Computed values

Formula  Space group  Case  Functional  Remark  Result
Hf₃TaRu₄  P4/mmm, no. 123  neutral V(Ru) center (14-fold site), 32-atom cell, from the pure elements  r²SCAN+SOC  doubtful: it includes the strain energy of another functional's geometry  formation energy 1.98 eV
Mg₃Y₂CuAu  Amm2, no. 38  -  rMS-RPBEl  -  volume per atom 23.8 Å3/atom
NaCu₄S₄  P-3m1, no. 164  Cl(S) center (next to 3 Cu and 1 S), 6.25% Cl  PBEsol  -  density of states N(E) averaged over approximately EF ± 0.4 eV 0.359 states/eV per atom
BaGa4O7  C2/c  S substituting for O (site 3 of 4), 1 in 14  r2SCAN  -  substitutional energy 2.15 eV
Ba₃ZrFe₂O₉  P-3m1, no. 164  S(O) center (next to 2 Fe), 11.1% S  LDA+U  doubtful: the moment doesn't fit the electron count, so bands are partly filled on this k-mesh  net magnetic moment of the simulation cell (spin only) 8.797 μB; maximum local spin moment 3.975 μB
CoNi2AgAl4  P4/mmm  neutral Ni-on-Ag antisite, 32-atom cell, from the pure elements  r2SCAN  -  formation energy -1.33 eV
Co₃Cu₄  R-3m, no. 166  -  EAM (force field)  -  B0 136 GPa
MgZrNi2  -  (010) film, about 10 Å thick (on the ordered crystal's own axes), with Cd for the outermost Mg  HSE06  -  theoretical E_gap 0.00 eV
In₆AlSb₇  I-4m2, no. 119  Ge(In) center (site 1 of 3), 1 in 12  MACE-MPA-0 (machine-learned potential)  -  substitutional energy 0.79 eV
Zr₂MoN₃(100) surface  C2/m, no. 12  5.7 Å film  HSE06  -  density of states N(E) averaged over approximately EF ± 0.2 eV 0.203 states/eV per atom
PdZrAs2  P4/nmm  -  r2SCAN  -  heat of formation -0.81 eV/atom
Bi2Se2Te  -  sheet  r2SCAN  doubtful  CBM depth below vacuum 4.49 eV